| Compound | Symmetry | Case | Theory | Remark | Result |
|---|---|---|---|---|---|
| Au2 Ga4 Sc3 | C2/m | Zn_Ga defect (next to 1 Au and 2 Ga), site fraction 1/16 | LDA | - | density of states within about 0.4 eV of the Fermi energy 0.507 states/eV per atom |
| Cu2 In1 Rh1 | P4/mmm | Hg_In defect, site fraction 1/8 | r²SCAN | - | density of states within about 0.4 eV of the Fermi energy 0.280 states/eV per atom |
| Fe3 Ru1 Y2 | P63/mmc | Zr_Y defect, doped with 25% zirconium | HSE | - | density of states within about 0.4 eV of the Fermi energy 0.439 states/eV per atom; degree of spin polarisation around E_F -22.88 %; total spin moment per cell 13.91 μ_B; maximum atom-resolved spin moment 2.986 μ_B |
| Ba1 Ir1 | P63/mmc | - | optB88-vdW | - | density of states within about 0.4 eV of the Fermi energy 1.127 states/eV per atom |
| Au8 Ir1 | I4/mmm | Cu_Au defect (next to 11 Au and 1 Ir), doped with 6.25% copper | HSE | - | density of states within about 0.4 eV of the Fermi energy 0.384 states/eV per atom |
| Ba1 Zn5 | Cmcm | Ga_Zn defect (site 2 of 3), site fraction 1/20 | GGA-PBEsol | - | density of states within about 0.4 eV of the Fermi energy 0.355 states/eV per atom |
| Ge5 Mo2 Ti4 | C2/c | Al_Ge defect (next to 2 Ge, 4 Mo and 5 Ti), site fraction 1/20 | GGA-PBEsol | - | density of states within about 0.4 eV of the Fermi energy 0.605 states/eV per atom |
| LaPtNiAl | R3m | Ga substituting for Al, 1 in 8 | r²SCAN | - | density of states within about 0.4 eV of the Fermi energy 0.557 states/eV per atom |
| Fe1 Sb1 V1 | P63/mmc | neutral Vac_Sb defect, supercell size: 36 atoms | r²SCAN | doubtful | density of states within about 0.4 eV of the Fermi energy 0.730 states/eV per atom; degree of spin polarisation around E_F -3.68 %; total spin moment per cell 27.26 μ_B; maximum atom-resolved spin moment 2.776 μ_B |
| Au1 Ca2 N1 Ni1 | P4/mmm | neutral Au_Ni defect, supercell size: 30 atoms | mBEEF | - | density of states within about 0.4 eV of the Fermi energy 0.466 states/eV per atom |
| Y8SiAs4S3 | R-3m | - | r²SCAN | - | density of states within about 0.4 eV of the Fermi energy 0.224 states/eV per atom |
| Ge1 Te2 Y3 | C2/m | Hf_Y defect (site 2 of 2), site fraction 1/18 | HSEsol | - | density of states within about 0.4 eV of the Fermi energy 0.302 states/eV per atom |
| Na2MgIrO4 | P2/m | - | r²SCAN | - | density of states within about 0.4 eV of the Fermi energy 0.310 states/eV per atom; degree of spin polarisation around E_F -70.57 %; maximum atom-resolved spin moment 0.532 μ_B |
| AlB2-type ytterbium diboride | - | - | HSE | - | density of states within about 0.4 eV of the Fermi energy 0.513 states/eV per atom |
| Nb1 S3 Se2 Te1 W2 | Cm | - | rVV10 | - | density of states within about 0.4 eV of the Fermi energy 0.349 states/eV per atom; alloy formation enthalpy from the Cm parent compounds NbW2S3Te3 and NbW2S3Se3 2.711 meV per atom |
| Pd2 Pt4 V1 | C2/m | neutral Pd_Pt defect (next to 4 Pd, 6 Pt and 2 V), supercell size: 28 atoms | r2SCAN+SOC | - | density of states within about 0.4 eV of the Fermi energy 0.948 states/eV per atom |
| ThOs2 | Fd-3m | neutral Os vacancy, 24-atom cell | mBEEF | - | density of states within about 0.4 eV of the Fermi energy 0.959 states/eV per atom |
| F12 Hg2 Mn1 Tc1 | C2/m | - | rev-vdW-DF2 | doubtful: the cell isn't fully relaxed | density of states within about 0.4 eV of the Fermi energy 0.409 states/eV per atom; degree of spin polarisation around E_F -24.92 %; maximum atom-resolved spin moment 2.686 μ_B; alloy formation enthalpy from the C2/m parent compounds HgTcF6 and HgMnF6 3.653 meV per atom |
| Ir2 Pd1 Y3 | Cmmm | neutral Pd_Y defect (8-fold site), supercell size: 24 atoms | r²SCAN | - | density of states within about 0.4 eV of the Fermi energy 0.440 states/eV per atom |
| Pt3Al | I4/mcm | - | GGA-PBEsol | - | density of states within about 0.4 eV of the Fermi energy 0.509 states/eV per atom |
| Cu3 Sb1 Te4 | Pmn21 | Sn_Sb defect, site fraction 1/4 | GGA-PBEsol | - | density of states within about 0.4 eV of the Fermi energy 0.398 states/eV per atom |
| Al1 La1 Pt2 Si1 | P4/nmm | neutral Al_Pt defect (5-fold site), supercell size: 40 atoms | v2-sregTM | - | density of states within about 0.4 eV of the Fermi energy 0.610 states/eV per atom |
| Al5 Co6 Ti1 | Cmmm | neutral Co_Al defect (site 1 of 3), supercell size: 36 atoms | r2SCAN+rVV10 | - | density of states within about 0.4 eV of the Fermi energy 0.393 states/eV per atom; degree of spin polarisation around E_F 37.73 %; total spin moment per cell 10.02 μ_B; maximum atom-resolved spin moment 2.197 μ_B |
| NbMo3SSe7 | P3m1 | neutral Cu interstitial, 36-atom cell | GFN1-xTB (tight binding) | doubtful: it relaxed to a cell whose proportions differ from the given one's by over 8% | density of states within about 0.4 eV of the Fermi energy 0.381 states/eV per atom |
| In1 Rh3 | I4/mmm | Ni_Rh defect (site 2 of 2), doped with 6.67% nickel | GGA-PBEsol | - | density of states within about 0.4 eV of the Fermi energy 1.057 states/eV per atom |
| Au4 La3 Sr1 | P4/mmm | - | r²SCAN | - | density of states within about 0.4 eV of the Fermi energy 0.745 states/eV per atom |
| Sc6 Se8 Y1 | I4/mmm | I_Se defect (6-fold site), site fraction 1/16 | HSE | - | density of states within about 0.4 eV of the Fermi energy 0.267 states/eV per atom |
| N5 O2 Zr5 | C2/m | - | BLYP | - | density of states within about 0.4 eV of the Fermi energy 0.126 states/eV per atom |
| La2 Pt3 Si4 V1 | P-4m2 | - | r²SCAN | - | density of states within about 0.4 eV of the Fermi energy 0.456 states/eV per atom; degree of spin polarisation around E_F 6.50 %; maximum atom-resolved spin moment 2.057 μ_B |
| Au1 Ga3 Ni4 | P4/mmm | - | r2SCAN+rVV10 | - | density of states within about 0.4 eV of the Fermi energy 0.481 states/eV per atom |
| Cr3W2 | C2/m | - | rMS-RPBEl | - | density of states within about 0.4 eV of the Fermi energy 0.677 states/eV per atom |
| Co3 Cu2 Y1 | P6/mmm | neutral B_i defect, supercell size: 36 atoms | HSE | - | density of states within about 0.4 eV of the Fermi energy 0.269 states/eV per atom; degree of spin polarisation around E_F 13.46 %; total spin moment per cell 26.43 μ_B; maximum atom-resolved spin moment 1.905 μ_B |